r2SCAN+rVV10 with HSE06 band edges run on SrNiF6(10-10)/BaHCl(001) heterostructure finished: valence offset (film less substrate) = -2.83 eV, conduction offset (film less substrate) = -3.43 eV
r2SCAN+rVV10 run on Fe3Si(110)/Hf5Si3(10-10) junction finished: work of separation = 4.03 J/m², shortest distance across = 2.36 Å, contact potential = 0.343 eV
r2SCAN+rVV10 with HSE06 band edges run on LaBi(100)/CdZnTe2(100) [zincblende (110)] contact (remark: this method failed a lab check: a barrier's change between two metals on one substrate) finished: electron barrier = 0.715 eV, hole barrier = 0.815 eV
r2SCAN+rVV10 run on MnF2(100)/monoclinic BiVO4(110) junction finished: work of separation = 0.676 J/m², shortest distance across = 2.03 Å, interface dipole = 0.903 eV
r2SCAN+rVV10 with HSE06 band edges run on MgTi2O5(110)/polar orthorhombic ZrO2(100) heterostructure finished: valence offset (film less substrate) = -0.0161 eV, conduction offset (film less substrate) = -1.07 eV
r2SCAN+rVV10 run on ZrSe3(001)/BaSb2O6(10-11) junction finished: work of separation = 0.339 J/m², shortest distance across = 3.03 Å, interface dipole = -0.631 eV
r2SCAN+rVV10 run on Pd(111) on Al2O3(01−12) (corundum structure) finished: spacing = 2.07 Å
r2SCAN+rVV10 with HSE06 band edges run on HfSe2/MoSeS van der Waals heterostructure (remark: this method failed a lab check: barrier for holes) finished: hole barrier from the lower sheet into the upper = -0.417 eV
r2SCAN+rVV10 run on Cu6Sn5(110)/TiN(100) junction finished: work of separation = 1.31 J/m², shortest distance across = 1.94 Å, contact potential = 1.61 eV
r2SCAN+rVV10 run on Mg(0001)/BaCu2Se2(101) junction (remark: this method failed a lab check: work of separation) finished: work of separation = 0.857 J/m²
HSE06 with spin–orbit coupling run on In0.625Ga0.375P/AlAs interface on AlAs(001) finished: electron barrier from the first layer into the second = 0.138 eV, hole barrier from the first layer into the second = 0.114 eV, calculated first layer's gap = 1.74 eV, calculated second layer's gap = 1.99 eV
r2SCAN+rVV10 with HSE06 band edges run on Pm-3m HoRh(110) on Cmc21 HfGeTe4(010) (remark: this method failed a lab check: a barrier's change between two metals on one substrate; 4f levels left out) finished: electron barrier = 0.271 eV, hole barrier = 0.381 eV
r2SCAN+rVV10 run on P63/mmc CaIn2P2(0001) on P-421m BaS3(100), fit 2 finished: work of separation = 1.46 J/m², shortest distance across = 2.45 Å, interface dipole = 0.695 eV
r2SCAN+rVV10 with HSE06 band edges run on Ga4GeO8(20-1)/MgTe(10-10) heterostructure, coincidence cell 2 finished: valence offset (film less substrate) = -3.00 eV, conduction offset (film less substrate) = -1.86 eV
r2SCAN+rVV10 with HSE06 band edges run on AuAl2(111) contact to monolayer WSe2 (remark: this method failed a lab check: a barrier's change between two contacts, against spectra) finished: electron barrier = 0.732 eV, hole barrier = 1.02 eV
r2SCAN+rVV10 run on CsF(100)/SiO2(101) (P4_12_12) junction, coincidence cell 3 finished: shortest distance across = 1.60 Å, interface dipole = -3.48 eV
r2SCAN+rVV10 with HSE06 band edges run on Im-3m Nb(111) on Fm-3m SrF2(110), fit 4 (remark: this method failed a lab check: a barrier's change between two metals on one substrate) finished: electron barrier = 2.06 eV, hole barrier = 7.01 eV
r2SCAN+rVV10 with HSE06 band edges run on HfGeTe4(010)/ZnSe(110) heterostructure finished: valence offset (film less substrate) = 0.970 eV, conduction offset (film less substrate) = -0.720 eV
a learned potential, on a structure that it relaxed and DFT didn't run on δ-MoN (P6_3mc), partner: Mg(0001), face: (0 0 1) finished: work of adhesion to Mg(0001) by a learned potential, on a structure that it relaxed and DFT didn't = 4.36 J/m²
r2SCAN+rVV10 run on I4/mcm Zr2Ni(211) on I4/mcm KN3(100) (remark: this method failed a lab check: work of separation) finished: work of separation = 1.28 J/m²
r2SCAN+rVV10 run on hexagonal La(0001)/LiTaO3(11-20) junction finished: shortest distance across = 2.33 Å, interface dipole = -0.917 eV
r2SCAN+rVV10 run on cubic TaN(100)/Pm(0001) junction finished: work of separation = 2.66 J/m², shortest distance across = 2.43 Å, contact potential = -0.276 eV
HSE06 with r2SCAN's spin-orbit shift run on BN/Mo0.25W0.75S2 van der Waals heterostructure finished: calculated lower sheet's gap = 2.05 eV, calculated upper sheet's gap = 5.65 eV
a dielectric-dependent hybrid with spin–orbit coupling run on PbTiO3/LaGaO3 on K0.5Ag0.5Ta0.75Sb0.25O3(001) finished: hole barrier from the first layer into the second = 1.14 eV, calculated first layer's gap = 2.44 eV, calculated second layer's gap = 5.59 eV